First-principles data

Compound; System; Theory; Result
Si(001) 2x1 (rest of the surface covered with H); reaction Si2Cl6(g) → Si2Cl5* + Cl* (dissociative adsorption) at the two atoms of one dimer (bare Si and bare Si), 2.36 nm² cell; r2SCAN+rVV10; "Si-Si distance at the transition state (a bond that the reaction forms) 2.62 Å; Cl-Si distance at the transition state (a bond that the reaction forms) 3.34 Å; Si-Cl distance at the transition state (a bond that the reaction breaks) 2.14 Å"
H-terminated Si(001)-(2×1) with one subsurface C atom directly below the reaction site; "reaction SiH4(g) + H* → SiH3* + H2(g) (exchange with a surface group; the molecule's Si atom gives one of its own H atoms to the leaving group, and takes the surface's) at a surface Si atom, 2.36 nm² cell"; r2SCAN+rVV10; "Si-Si distance at the transition state (a bond that the reaction forms) 3.55 Å; Si-H distance at the transition state (a bond that the reaction forms) 2.85 Å; H-H distance at the transition state (a bond that the reaction forms) 1.13 Å; Si-H distance at the transition state (a bond that the reaction breaks, shortest of 3) 1.50 Å; Si-H distance at the transition state (a bond that the reaction breaks, longest of 3) 1.65 Å; lower bound on the transition state's imaginary frequency 1052 cm-1"